First-principles data

HSE06, with r²SCAN's spin-orbit correction run on Ag2CdSnTe4 (No. 82), wavelength: 980, thickness: 1500, diameter: 30, bias: 3, gap: HSE06, bands: hse06 finished: theoretical band gap in the photodiode = 0.62 eV
HSE06, with r²SCAN's spin-orbit correction run on chalcopyrite lithium indium telluride (No. 122) finished: theoretical band gap in the photodiode = 2.06 eV
HSE06, with r²SCAN's spin-orbit correction run on BaAl2Se4 (No. 66) finished: theoretical band gap in the photodiode = 3.90 eV
HSE06, with r²SCAN's spin-orbit correction run on Ca2HfO4 (No. 61) finished: theoretical band gap in the photodiode = 6.06 eV
HSE06, with r²SCAN's spin-orbit correction run on zincblende cadmium telluride finished: theoretical band gap in the photodiode = 1.31 eV
HSE06, with r²SCAN's spin-orbit correction run on La3YO6 (No. 148), wavelength: 850, thickness: 1000, diameter: 20, bias: 1, gap: HSE06, bands: hse06 finished: theoretical band gap in the photodiode = 5.37 eV
HSE06, with r²SCAN's spin-orbit correction run on Nb3SBr6Cl (No. 8), wavelength: 355, thickness: 2000, diameter: 50, bias: 3, gap: HSE06, bands: semilocal finished: theoretical band gap in the photodiode = 1.61 eV
HSE06, with r²SCAN's spin-orbit correction run on ditellurium pentoxide (No. 4) finished: theoretical band gap in the photodiode = 3.16 eV